DFT results

ωB97X-D3(BJ) predicts that the transition state of the gas-phase ligand exchange NbH3Cp2 + Al(CH3)3 → NbH3(CH3)Cp + Al(CH3)2Cp (singlet path, step 1 of 2) has a Nb-C distance (bond that the reaction breaks) of 2.43 Å, a Nb-C Mayer bond order (bond that the reaction breaks) of 1.05, a Al-C distance (bond that the reaction breaks) of 1.98 Å, a Al-C Mayer bond order (bond that the reaction breaks) of 0.94, a Nb-C distance (bond that the reaction forms) of 2.95 Å and a Nb-C Mayer bond order (bond that the reaction forms) of 0.19.